Calculated properties

Task: estimate the PBEsol result for the (110) facet of Mn2ZnAl (#123) (thickness t = 7.7 Å).
Answer: mean NN distance 2.554 Å, slab thickness between the outermost nuclei 5.882 Å and minimum interatomic distance 2.527 Å

Task: estimate the r2SCAN+D3(BJ) result for a sheet of TlGaSeTe (#160) (2 layers thick).
Answer: mean NN distance 2.658 Å, vertical height h between the lowest and highest atoms 13.63 Å and mean interlayer d-spacing 8.427 Å

Q: What does PBEsol give for the (11-20) facet of NbWMo (#156) (thickness t = 11.2 Å)?
A: The mean NN distance is 2.683 Å, the slab thickness between the outermost nuclei is 9.050 Å and the minimum interatomic distance is 2.642 Å.

Task: estimate the PBEsol result for the (010) facet of MgScGe2 (#38) (thickness t = 4.0 Å).
Answer: mean NN distance 2.631 Å, slab thickness between the outermost nuclei 2.505 Å and minimum interatomic distance 2.500 Å

Task: estimate the r2SCAN result for the (11-20) surface of MgS2 (R-3m) (21.9 Å film).
Answer: mean NN distance 2.244 Å, slab thickness between the outermost nuclei 19.79 Å and minimum interatomic distance 2.078 Å

Q: What does PBEsol give for the (11-20) facet of Ge3C (#187) (thickness t = 5.4 Å)?
A: The mean NN distance is 2.086 Å, the slab thickness between the outermost nuclei is 4.687 Å and the minimum interatomic distance is 1.345 Å.

Task: estimate the rev-vdW-DF2 result for a sheet of PbBrI (#160) (1 ML).
Answer: mean NN distance 3.124 Å, vertical height h between the lowest and highest atoms 3.594 Å and a 4.484 Å

Task: estimate the PBE result for a (0001) film of Ru (≈9 Å thick, Ru → Pd substitution at the outermost Ru sites).
Answer: mean NN distance 2.637 Å, vertical height h between the lowest and highest atoms 6.559 Å and distance from a substituted site to the nearest host atom in the film 2.764 Å

Task: estimate the r2SCAN result for the (010) facet of Au2O3 (#43) (thickness t = 12.8 Å).
Answer: mean NN distance 1.978 Å, slab thickness between the outermost nuclei 11.65 Å and minimum interatomic distance 1.948 Å

Task: estimate the PBEsol result for the (010) facet of Cd2SnO4 (#55) (thickness t = 9.9 Å).
Answer: mean NN distance 2.101 Å, slab thickness between the outermost nuclei 8.632 Å and minimum interatomic distance 2.040 Å

Task: estimate the PBEsol result for a sheet of SnGeSeO3.
Answer: mean NN distance 2.069 Å, vertical height h between the lowest and highest atoms 3.589 Å, a 6.256 Å, b 11.00 Å, average distance from O to its 3 nearest neighbors 2.047 Å and average distance from Se to its 3 nearest neighbors 2.556 Å

Q: What does PBE give for the (100) surface of Ni3Fe (I4/mmm) (7.1 Å film)?
A: The mean NN distance is 2.446 Å, the slab thickness between the outermost nuclei is 5.220 Å and the minimum interatomic distance is 2.438 Å.

Task: estimate the PBEsol result for the (111) facet of cubic Li2S (thickness t = 13.1 Å).
Answer: mean NN distance 2.445 Å

Task: estimate the PBEsol result for the (11-20) facet of Cd5SeTe4 (#160) (thickness t = 9.1 Å).
Answer: mean NN distance 2.719 Å, slab thickness between the outermost nuclei 7.457 Å and minimum interatomic distance 2.585 Å

Q: What does PBEsol give for a (010) film of PtGe (≈7 Å thick, Pt → Pd substitution at the outermost Pt sites)?
A: The mean NN distance is 2.464 Å, the vertical height h between the lowest and highest atoms is 5.474 Å and the distance from a substituted site to the nearest host atom in the film is 2.439 Å.

Task: estimate the PBEsol result for the (110) facet of Ta (#229) (thickness t = 11.6 Å).
Answer: mean NN distance 2.780 Å, slab thickness between the outermost nuclei 9.085 Å and minimum interatomic distance 2.764 Å

Q: What does PBEsol give for the (101) surface of InTe (I4/mcm) (10.7 Å film)?
A: The mean NN distance is 2.883 Å, the slab thickness between the outermost nuclei is 8.975 Å and the minimum interatomic distance is 2.678 Å.

Task: estimate the PBE result for the (100) surface of KLaHf2O6 (Imm2) (11.7 Å film).
Answer: mean NN distance 2.136 Å, slab thickness between the outermost nuclei 10.71 Å and minimum interatomic distance 1.946 Å

Q: What does r2SCAN give for the (11-20) facet of Cu2InScO4 (#164) (thickness t = 8.1 Å)?
A: The mean NN distance is 1.883 Å, the slab thickness between the outermost nuclei is 6.602 Å and the minimum interatomic distance is 1.808 Å.

Q: What does PBEsol give for the (100) facet of Pt3Pd2 (#12) (thickness t = 4.0 Å)?
A: The mean NN distance is 2.654 Å, the slab thickness between the outermost nuclei is 2.964 Å and the minimum interatomic distance is 2.638 Å.

Q: What does PBEsol give for the (100) facet of MnP-type PdSi (#62) (thickness t = 16.6 Å)?
A: The mean NN distance is 2.417 Å, the slab thickness between the outermost nuclei is 15.64 Å and the minimum interatomic distance is 2.365 Å.

Q: What does PBE give for the (100) facet of TiWO5 (#31) (thickness t = 7.6 Å)?
A: The mean NN distance is 1.779 Å, the slab thickness between the outermost nuclei is 6.503 Å and the minimum interatomic distance is 1.699 Å.

Task: estimate the PBEsol result for a (110) film of IrCuAl2 (≈8 Å thick, Al → Ta substitution at the outermost Al sites).
Answer: mean NN distance 2.558 Å, vertical height h between the lowest and highest atoms 6.707 Å and distance from a substituted site to the nearest host atom in the film 2.584 Å

Task: estimate the PBE result for the (10-10) surface of MgZrN2 (R-3m) (4.7 Å film).
Answer: mean NN distance 2.052 Å, slab thickness between the outermost nuclei 5.012 Å and minimum interatomic distance 1.994 Å

Task: estimate the PBE result for the (010) facet of HfZrO4 (#65) (thickness t = 3.5 Å).
Answer: mean NN distance 2.060 Å, slab thickness between the outermost nuclei 2.576 Å and minimum interatomic distance 2.048 Å

Task: estimate the r2SCAN result for the (110) facet of PbSnTe2 (#123) (thickness t = 6.4 Å).
Answer: mean NN distance 2.945 Å, slab thickness between the outermost nuclei 3.328 Å and minimum interatomic distance 2.893 Å

Task: estimate the r2SCAN result for the (100) facet of AgIn (#12) (thickness t = 7.2 Å).
Answer: mean NN distance 2.935 Å, slab thickness between the outermost nuclei 5.229 Å and minimum interatomic distance 2.866 Å

Q: What does PBEsol give for the (001) surface of Ni2GeSi (P21/m) (11.3 Å film)?
A: The mean NN distance is 2.288 Å, the slab thickness between the outermost nuclei is 10.19 Å and the minimum interatomic distance is 2.252 Å.

Q: What does PBEsol give for the (10-11) surface of ilmenite CdTiO3 (R-3) (4.3 Å film)?
A: The mean NN distance is 1.872 Å, the slab thickness between the outermost nuclei is 3.458 Å and the minimum interatomic distance is 1.766 Å.

Task: estimate the r2SCAN+D3(BJ) result for a sheet of SnO2 (#186) (2 layers thick).
Answer: mean NN distance 2.094 Å, vertical height h between the lowest and highest atoms 6.391 Å and mean interlayer d-spacing 4.410 Å

Q: What does PBE give for the (100) facet of GaAl4P3As2 (#44) (thickness t = 5.9 Å)?
A: The mean NN distance is 2.382 Å, the slab thickness between the outermost nuclei is 4.490 Å and the minimum interatomic distance is 2.335 Å.

Q: What does PBEsol give for the (100) facet of Ga5P2As2Sb (#44) (thickness t = 6.0 Å)?
A: The mean NN distance is 2.420 Å, the slab thickness between the outermost nuclei is 4.854 Å and the minimum interatomic distance is 2.350 Å.